{"formula": "(-111)-oriented monoclinic HfO2 after surface hydroxylation (2.3 × 10¹⁴ terminal and 2.3 × 10¹⁴ bridging OH groups/cm²)", "case": "surface O atom (bonded to Hf, and to Si of the adsorbate; accepting an H bond from O; level with the adsorbate-free surface's top heavy atom) beside the adsorbed product of the step O-H* + SiCl4 → O-SiCl3* + HCl, adsorbed at an areal density of 0.76/nm²", "xc": "r2SCAN+rVV10", "remark": "the product may have lower forms", "bond length O-Hf [Å]": 2.05, "bond length O-Si (to the adsorbate) [Å]": 1.63, "hydrogen-bond length from H to its acceptor (accepted from O) [Å]": 1.90}